[ωB97M-V//ωB97X-D3(BJ)] gaseous RhOI, name: iodooxorhodium: anion relaxation energy (E_relaxed − E_neutral geometry) = -0.61 eV
[ωB97M-V//ωB97X-D3(BJ)] gaseous TiHCl, name: chlorohydridotitanium (remark: a ground state's spin is unsure; spin-contaminated): anion relaxation energy (E_relaxed − E_neutral geometry) = -0.05 eV
[ωB97M-V//ωB97X-D3(BJ)] gaseous ZrCp(NMe2), name: (cyclopentadienyl)(dimethylamido)zirconium (remark: a ground state's spin is unsure): anion relaxation energy (E_relaxed − E_neutral geometry) = -0.08 eV
[ωB97M-V//ωB97X-D3(BJ)] gaseous Ru(OAc), name: (acetato)ruthenium (remark: not a one-electron transition, so may not be a spectrum's first strong band): anion relaxation energy (E_relaxed − E_neutral geometry) = -0.10 eV
[ωB97M-V//ωB97X-D3(BJ)] gaseous Ni(EtCp)H, name: (ethylcyclopentadienyl)hydridonickel: anion relaxation energy (E_relaxed − E_neutral geometry) = -0.15 eV
[ωB97M-V//ωB97X-D3(BJ)] gaseous ZrI3, name: zirconium triiodide (remark: a ground state's spin is unsure): anion relaxation energy (E_relaxed − E_neutral geometry) = -0.36 eV
[ωB97M-V//ωB97X-D3(BJ)] gaseous V(SH), name: (sulfanyl)vanadium (remark: not a one-electron transition, so may not be a spectrum's first strong band): anion relaxation energy (E_relaxed − E_neutral geometry) = -0.06 eV
[ωB97M-V//ωB97X-D3(BJ)] gaseous Cu(NMe2)2, name: bis(dimethylamido)copper: anion relaxation energy (E_relaxed − E_neutral geometry) = -0.20 eV
[ωB97M-V//ωB97X-D3(BJ)] gaseous WF5(NHtBu), name: (tert-butylamido)pentafluorotungsten: anion relaxation energy (E_relaxed − E_neutral geometry) = -0.43 eV
[ωB97M-V//ωB97X-D3(BJ)] gaseous OsO2, name: osmium dioxide: anion relaxation energy (E_relaxed − E_neutral geometry) = -0.17 eV
[ωB97M-V//ωB97X-D3(BJ)] gaseous ZrO, name: zirconium monoxide (remark: a ground state's spin is unsure; spin-contaminated): anion relaxation energy (E_relaxed − E_neutral geometry) = -0.04 eV
[ωB97M-V//ωB97X-D3(BJ)] gaseous CrH, name: chromium monohydride (remark: a ground state's spin is unsure; spin-contaminated): anion relaxation energy (E_relaxed − E_neutral geometry) = -0.01 eV
[ωB97M-V//ωB97X-D3(BJ)] gaseous MnCl3, name: manganese trichloride: anion relaxation energy (E_relaxed − E_neutral geometry) = -0.73 eV
[ωB97M-V//ωB97X-D3(BJ)] gaseous IrMeCl3, name: trichloro(methyl)iridium (remark: a ground state's spin is unsure): anion relaxation energy (E_relaxed − E_neutral geometry) = -0.39 eV
[ωB97M-V//ωB97X-D3(BJ)] gaseous Pd(O2CH), name: (formato)palladium (remark: lacks the spin-orbit correction): energy of the relaxed, rearranged anion relative to the anion at the neutral geometry = -0.53 eV
[ωB97M-V//ωB97X-D3(BJ)] gaseous SbFBr, name: bromofluoroantimony (remark: a ground state's spin is unsure): anion relaxation energy (E_relaxed − E_neutral geometry) = -0.18 eV
[ωB97M-V//ωB97X-D3(BJ)] gaseous RuOCl, name: chlorooxoruthenium (remark: a ground state's spin is unsure): anion relaxation energy (E_relaxed − E_neutral geometry) = -0.39 eV
[ωB97M-V//ωB97X-D3(BJ)] gaseous PtOBr2, name: dibromooxoplatinum (remark: a ground state's spin is unsure): anion relaxation energy (E_relaxed − E_neutral geometry) = -0.18 eV
[ωB97M-V//ωB97X-D3(BJ)] gaseous Ta(SH)4, name: tetrakis(sulfanyl)tantalum (remark: a ground state's spin is unsure; spin-contaminated): anion relaxation energy (E_relaxed − E_neutral geometry) = -0.25 eV
[ωB97M-V//ωB97X-D3(BJ)] gaseous NiO(OH), name: hydroxooxonickel: anion relaxation energy (E_relaxed − E_neutral geometry) = -0.07 eV
[ωB97M-V//ωB97X-D3(BJ)] gaseous HfBr, name: hafnium monobromide: anion relaxation energy (E_relaxed − E_neutral geometry) = -0.11 eV
[ωB97M-V//ωB97X-D3(BJ)] gaseous NiCpH, name: (cyclopentadienyl)hydridonickel: anion relaxation energy (E_relaxed − E_neutral geometry) = -0.18 eV
[ωB97M-V//ωB97X-D3(BJ)] gaseous Mo(NtBu)Br2, name: dibromo(tert-butylimido)molybdenum (remark: a ground state's spin is unsure): anion relaxation energy (E_relaxed − E_neutral geometry) = -0.09 eV
[ωB97M-V//ωB97X-D3(BJ)] gaseous TaCl4, name: tantalum tetrachloride (remark: a ground state's spin is unsure): anion relaxation energy (E_relaxed − E_neutral geometry) = -0.29 eV
[ωB97M-V//ωB97X-D3(BJ)] gaseous ZrEtCl2, name: dichloro(ethyl)zirconium (remark: a ground state's spin is unsure): energy of the relaxed, rearranged anion relative to the anion at the neutral geometry = -0.47 eV
[ωB97M-V//ωB97X-D3(BJ)] gaseous NiF(dmamp), name: (1-dimethylamino-2-methyl-2-propoxo)fluoronickel: anion relaxation energy (E_relaxed − E_neutral geometry) = -0.26 eV
[ωB97M-V//ωB97X-D3(BJ)] gaseous MnO3, name: manganese trioxide: anion relaxation energy (E_relaxed − E_neutral geometry) = -0.06 eV
[ωB97M-V//ωB97X-D3(BJ)] gaseous Mo(CO)(PF3), name: carbonyl(trifluorophosphine)molybdenum (remark: a ground state's spin is unsure; spin-contaminated): anion relaxation energy (E_relaxed − E_neutral geometry) = -0.24 eV
[ωB97M-V//ωB97X-D3(BJ)] gaseous Mo(CO)2(N2), name: dicarbonyl(dinitrogen)molybdenum: anion relaxation energy (E_relaxed − E_neutral geometry) = -0.03 eV
[ωB97M-V//ωB97X-D3(BJ)] gaseous AlF3(CO), name: carbonyltrifluoroaluminium: anion relaxation energy (E_relaxed − E_neutral geometry) = -1.11 eV
[ωB97M-V//ωB97X-D3(BJ)] gaseous TaCl3(NEtMe), name: trichloro(ethylmethylamido)tantalum (remark: a ground state's spin is unsure; spin-contaminated): anion relaxation energy (E_relaxed − E_neutral geometry) = -0.40 eV
[ωB97M-V//ωB97X-D3(BJ)] gaseous Zn(NEtMe), name: (ethylmethylamido)zinc: anion relaxation energy (E_relaxed − E_neutral geometry) = -0.18 eV